{"compound": "pyrite-type SiN2", "system": "substitutional Mo on the Si site, 1 in 16", "method": "r²SCAN", "substitutional energy [eV]": 5.1}
{"compound": "La5NO2Se2S2", "space_group": "C2/m", "method": "HSE", "theoretical VBM–CBM gap [eV]": 2.3}
{"compound": "Ca2CoSn8", "space_group": "#123", "system": "neutral Sn vacancy defect (site 2 of 3), 33-atom cell, from the pure elements", "method": "vdW-DF3-opt1", "remark": "doubtful: it includes the strain energy of another functional's geometry", "formation energy [eV]": 0.8}
{"compound": "Pd2Au2Al", "space_group": "I4/mmm", "method": "SevenNet-0 (machine-learned potential)", "E_form [eV atom⁻¹]": -0.5}
{"compound": "PbBrI(001)", "space_group": "#62", "system": "10.6 Å film", "method": "r²SCAN", "mean nearest-neighbour distance [Å]": 2.933, "film thickness (nucleus to nucleus) [Å]": 9.233, "smallest interatomic separation [Å]": 2.737}
{"compound": "Ni5GaSe2", "space_group": "#139", "method": "r²SCAN+rVV10", "a-axis lattice constant [Å]": 3.549, "unit-cell parameter c [Å]": 18.30, "density [g/cc]": 7.508, "mean nearest-neighbour distance [Å]": 2.353, "average spacing between neighboring layers [Å]": 9.151}
{"compound": "IrCo2Al4(0001)", "space_group": "#166", "system": "19.4 Å film", "method": "HSE", "work function Φ [eV]": 4.6}
{"compound": "Sn5SiGe6", "space_group": "#1", "method": "HSE", "D(E) averaged from about 0.4 eV below to about 0.4 eV above EF [states/eV per atom]": 0.052}
{"compound": "Cs4AgAuBi2", "space_group": "#12", "method": "PBEsol+D3", "theoretical VBM–CBM gap [eV]": 1.0}
{"compound": "wurtzite InSb", "system": "substitutional Te on the In site, 25% Te", "method": "DFT-LDA", "theoretical E_LUMO − E_HOMO [eV]": 0.000}
{"compound": "LiMnPO4", "space_group": "#63", "system": "substitutional Cu on the Mn site, 1 in 4", "method": "BEEF-vdW", "remark": "not the ground state; doubtful: the moment doesn't fit the electron count, so bands are partly filled on this k-mesh", "cell spin magnetic moment [μB]": 14.46, "max. atomic spin moment ms [μB]": 4.423}
{"compound": "TiCuAl", "space_group": "P-6m2", "system": "(11-20) surface, 8.4 Å film", "method": "GGA-PBEsol", "work function Φ [eV]": 4.5}
{"compound": "tetragonal BaO2(100)", "space_group": "#139", "system": "20.8 Å film", "method": "HSE12", "theoretical minimum direct band gap [eV]": 3.526}
{"compound": "Co2AgCu", "space_group": "R3m", "system": "(11-20) surface, 6.5 Å film", "method": "EAM (force field)", "surface energy σ [J m⁻²]": 1.5}
{"compound": "YPtSn", "space_group": "#189", "method": "GGA-PBEsol", "minimum optical phonon frequency ω_min at the Γ point (imaginary modes negative) [cm⁻¹]": 79.82}
{"compound": "LaCo4B4", "space_group": "#86", "system": "substitutional Lu on the La site, 1 in 4", "method": "HSE", "D(E) averaged from about 0.4 eV below to about 0.4 eV above EF [states/eV per atom]": 0.270}